| Compound | System | Method | Remark | Result |
|---|---|---|---|---|
| additional Br atom in a-Ru50Ta50 | in one cell, at the highest saddle of the easiest endless path, with nearby atoms Ru 2.43, Ta 2.49, Ta 2.50, Ru 2.53, Ta 2.62, Ru 2.70, Ru 2.76 Å away, without zero-point energy | r2SCAN meta-GGA | not checked against measurements; for H in metallic glasses such barriers are mostly above the measured ones; a learned potential made the glass | Ea for permeation from Br2(g) per atom 4.27 eV |
| a (101) superlattice of rutile TiO2 and GeO2 | 3 and 1 cation planes in turn, stress-free, space group P21/c, the ideal rutile cell's axes, single domain at 0 K and fixed strain | DFT-LDA | the same calculation in r2SCAN+rVV10 missed its lab check; undoped rutile TiO2 comes out much too soft | minimum principal static relative permittivity 50.9; intermediate principal value of the static permittivity tensor 74.2; static dielectric constant εs (largest principal component) 88.9 |
| gas-phase reaction GeH3Ph → GeH2 + C6H6 | - | ωB97M-V//PBE0-D3(BJ) | not checked against measurements | ΔGr at 700 K and 1 bar 32 kJ mol⁻¹ |
| amorphous oxide with a metal composition of In:Ga:Zn = 1:4:1 | O atom (bonded to 1 In and 3 Ga; 3.71 Å from the defect) at interstitial H (charge +1; as a hydroxyl; nearest metals Ga at 2.3 Å, Zn at 2.3 Å, Ga at 2.4 Å, Ga at 2.5 Å and In at 2.8 Å) | r2SCAN meta-GGA | not checked against measurements; a learned potential made the glass; without the cell's charged background, about 0.2 eV higher per unit of positive charge; with the core hole its sign may differ | initial-state O 1s core-level shift (CLS) from the mean O binding energy in the defect-free film -0.10 eV; initial-state O 1s core-level shift (CLS) from the same atom's binding energy in the pristine structure 0.13 eV |
| gaseous Ti(NH2)2 | name: diamidotitanium | binary-encounter-Bethe (BEB) theory on G0W0 levels//ωB97X-D3(BJ) | not checked against measurements | total electron-impact ionization cross section Q_ion(8 eV) 0.253 Å²; total electron-impact ionization cross section Q_ion(10 eV) 0.836 Å²; total electron-impact ionization cross section Q_ion(12 eV) 1.72 Å²; total electron-impact ionization cross section Q_ion(15 eV) 3.17 Å²; total electron-impact ionization cross section Q_ion(20 eV) 5.44 Å²; total electron-impact ionization cross section Q_ion(30 eV) 8.26 Å² |
| In–O bond rupture upon HF2⁻ attack on the In-silicate model compound In(OH)2(H2O)-OSi(OH)3 in aqueous media | with 3 extra explicit water molecules and 1 M etchant, route where the new group first attaches to the metal | ωB97M-V/SMD//B3LYP-D4 | this method missed its lab check; includes the metal's uptake of water; the metal may hold too few waters; forms with a further bridge, which can be much lower, were left out | ΔG of INT3 vs. separated reactants (bond intact, new ligand other than H2O on the metal, 25 °C) -52.6 kJ mol⁻¹; ΔG(TS4) vs. separated reactants (In–O cleavage, 25 °C) -33.2 kJ mol⁻¹; relative Gibbs energy of the post-reaction complex (25 °C, separated reactants as zero) -57.4 kJ mol⁻¹ |
| Pt(CH3)(ads) → Pt(ads) + CH3(ads) on Pt(111) | - | RPBE//rev-vdW-DF2 | the barrier may be far too high, as the top wasn't joined to the reactant; no saddle, as the path falls straight to the products | maximum energy along the proposed reaction path, relative to the adsorbed reactant 0.86 eV |
| amorphous oxide with a metal composition of In:Ga:Zn = 1:3:6 | O atom (bonded to 2 In and 2 Zn; 2.54 Å from the defect) at an O vacancy holding two H (charge +2; as one H on metal and a hydroxyl; the missing O was bonded to 3 In and 1 Zn; nearest metals In at 2.2 Å, In at 2.4 Å, Zn at 2.5 Å, In at 3.1 Å and In at 3.2 Å) | LAK on r²SCAN geometries | such values missed their lab check; a learned potential made the glass | C_Q (e²qQ/h) of ¹⁷O -2.36 MHz |
| rearranged form of bare monoclinic HfO2(001), then modified (added HCl: 0.9 per nm²) | recoil ejection of HfCl from the surface, single trajectory, E_recoil = 18.75 eV, HfCl with its bridging ligands kicked collectively along the outward normal, 5 Hf–O + 1 Cl–Hf bonds to the surface, Hf depth 1.97 Å below the top atom, cell area 1.06 nm², 0 K, leaving fragment = kicked atoms + ligands still attached − any lost | r²SCAN molecular dynamics | - | Δz(t = 112.3 fs) of the outgoing fragment 3.52 Å; Δz(t = 137.8 fs) of the outgoing fragment 4.01 Å; Δz(t = 166.3 fs) of the outgoing fragment 4.50 Å; Δz(t = 200.8 fs) of the outgoing fragment 5.02 Å; Δz(t = 239.8 fs) of the outgoing fragment 5.50 Å |
| amorphous SiO2 (4.1 F nm⁻²) | ligand transfer F* + BBr3 → Br* + BFBr2, which hands Br to a top Si atom (originally bonded to 3 O and 1 F), cell area 1.45 nm² | ωB97M-V//r²SCAN+rVV10 | not checked against measurements; one patch of a glass that a learned potential made; the surface is metastable, as it has a lower form | E_ads of the reactant prior to reaction (more negative = stronger binding) -0.56 eV; reaction energy from the separated reactants to the separated products -0.09 eV; reaction energy before product desorption, relative to the separated reactants -0.52 eV; E_des(product) 0.44 eV |
| gas-phase oxidative addition CoCp(CO) + HBr → CoHCpBr(CO) | - | PBE0-D3(BJ)//ωB97X-D3(BJ) | the same calculation in ωB97M-V missed its lab check on activation energies | ΔH‡ (298 K, triplet path, vs. separated reactants) 5.4 kJ mol⁻¹ |
| the reaction MoCl4* → MoCl3* + Cl* on Mo(110) precovered with 10.7 NH per nm² | 1.12 nm² cell | rev-vdW-DF2 | this method missed its lab check on clean surfaces' barriers; an adsorbed state may be short-lived | ETS − EIS, with the adsorbed reactant as initial state 0.03 eV |
| unpassivated 4H-SiC(11-20) | etch step CCl4(g) → CCl3 (on 1 Si) + Cl (on 1 Si), where the CCl3 is held only through its Cl, with no bond from its C to the surface (CCl4 breaking its C-Cl bond), cell area 1.07 nm² | RPBE//r²SCAN+rVV10 | not checked against measurements; a far lower form of the product probably exists | Eb,rev 0.19 eV |
| gas-phase oxidative addition RhCp(CO) + GeH4 → RhH(GeH3)Cp(CO) | - | ωB97X-D3(BJ) | - | separation in the product of the germanium and hydrogen atoms whose bond was cleaved 2.47 Å; Mayer bond index for the cleaved Ge-H bond in the product 0.07; product Rh-Ge bond length (bond formed by the reaction) 2.39 Å; BO_Mayer(Rh–Ge) of the new bond in the product 0.85; product Rh-H bond length (bond formed by the reaction) 1.55 Å; BO_Mayer(Rh–H) of the new bond in the product 0.82 |
| clean Ru(0001) surface | band of the antisymmetric deformation of CH3 bonded to N (mixed with the umbrella of CH3 bonded to N; the higher in wavenumber of 2 such; 15 modes per cell) at the reacting site after the step Ti(NMe2)4 → Ti(NMe2)3* + NMe2*, simulation cell of 1.0 nm² | r²SCAN+rVV10 | the product may have lower forms | share of the assigned vibration in the band 80 % |
| OH adsorbed on Ir(111) precovered with 2.5 Me-amd per nm² | 1.61 nm² cell, Me-amd: N,N'-dimethylacetamidinate | rev-vdW-DF2 | this method missed its lab check on clean surfaces; the clean surface's cell may differ in width | shift in adsorption energy vs. the clean surface (positive if weaker) -0.03 eV |
| post-reaction adduct of the gas-phase exchange reaction GaF3 + Al(N(CH3)2)3 → Ga(N(CH3)2)F2 + Al(N(CH3)2)2F | total electron spin 0 | ωB97X-D3(BJ) | - | Al–F distance (bond formed in the reaction) 1.67 Å; Mayer bond order (MBO) of the Al–F bond created during the reaction 1.11 |
| 2H-WSe2:Sb (P63/mmc, 6.25% Se-site substitution, [Sb] = 2.0×10²¹ cm⁻³) | layered bulk, neutral dopants in a periodic supercell, undoped r2SCAN+rVV10 lattice parameters, without SOC | HSE06 on r²SCAN+rVV10 geometries | this method missed its lab check | hole optical effective mass along c from the rigid bands of the pristine host at equal carrier density 1.50 m_0; Drude optical mass transverse to c for the rigid valence bands of the undoped host with the same number of holes 0.687 m_0 |
| Ge–Ge oxidation by H2SO5(aq) in the GeH2(OH)-GeH3 cluster model of Ge | 3 more explicit waters, c(etchant) = 1 mol/L, etchant preassembled, oxidation in multiple steps | ωB97M-V/SMD//B3LYP-D4 | this method missed its lab check; probably too high, as this functional overestimates saddles with a long O-O bond | Gibbs energy of the third transition state relative to the separated reactants (2 Ge-O bonds form, Ge-Ge breaks, O-O breaks and H transfer, 25 °C) 116.3 kJ/mol |
| additional He atom in a-W2N | in one cell, at the most stable site, with nearby atoms N 2.17, N 2.31, N 2.31, N 2.42, W 2.69, W 2.87, W 2.93, W 2.96, W 3.02, W 3.05, W 3.06, W 3.11 Å away | r2SCAN meta-GGA | a learned potential made the glass | net Bader charge of the helium atom -0.05 e; He partial volume (approx.) 2.3 Å^3; max. displacement u_max of the host atoms (reached by N) 0.17 Å |
| wurtzite CdSe (P6₃mc) in which 1.39% of the Cd sites hold In, a dopant density of 2.4×10²⁰ cm⁻³ | without spin-orbit coupling, r2SCAN+rVV10 cell size and shape kept as before doping, periodically spaced neutral dopants | LAK on r²SCAN geometries | not checked against measurements | number of free electrons per dopant atom 1 |
| ligand substitution [Ce(H2O)8]³⁺ + CO3²⁻ → [Ce(CO3)(H2O)7]⁺ + H2O in water | ligand, in any protonation state: carbonate | LC-ωPBE-D3(BJ)/SMD//B3LYP-D4 with no outer waters | the same calculation in ωB97M-V/SMD missed its lab check; the method's mean absolute error on like measurements is 10.4 log units | log10 K_assoc at T = 25 °C 17.2 |
| antipolar Pbca ZrO2 (001) slab in vacuum (6 cation layers) | Miller indices based on a 10.1 × 5.3 × 5.1 Å unit cell, unpassivated, 2 La_Zr + 1 V_O per 53 Å² cell, La in the first subsurface cation layer | PBEsol on r²SCAN+rVV10 geometries | not checked against measurements | La dopant formation energy with hexagonal La2O3 as source and monoclinic ZrO2 as sink -0.403 eV per La; change in vacuum-level offset upon doping (face nearer the dopants minus far face) 1.18 eV |
| homogeneous gas-phase protolytic reaction between ReF6 and HCOOH producing Re(HCOO)F5 and HF | - | ωB97X-D3(BJ) | - | distance between the newly bonded Re and O atoms in the first product 2.13 Å; Mayer bond order (MBO) of the newly formed Re–O bond in the first product 1.26; net atomic charge of Re in the first product by Hirshfeld partitioning 0.86 e; r_H–F (new bond in product 2) 0.93 Å; second-product Mayer bond order for the newly created H–F bond 0.97 |